First-principles data

When an O atom (neighbours Ga at 1.91 Å (which has 4 O), Zn at 2.02 Å (4 O), In at 2.04 Å (5 O), In at 2.41 Å (6 O)) in amorphous InGaZnO4 (melt-quench model no. 3, without defects, 1 eV smearing, energy calibration from the experimental ZnO peak position) is calculated with r2SCAN with half a core hole (remark: such values missed their lab check; a learned potential made the glass), the onset of the O K-edge absorption (where the cross-section reaches 0.25 Mb) is 531.77 eV, the centroid of the O K-edge absorption (over 528 to 548 eV) is 538.76 eV, the peak energy of the O K-edge absorption (1st of 4 peaks) is 533.7 eV, the peak energy of the O K-edge absorption (2nd of 4 peaks) is 535.5 eV, the peak energy of the O K-edge absorption (3rd of 4 peaks) is 537.6 eV and the peak energy of the O K-edge absorption (4th of 4 peaks) is 539.6 eV.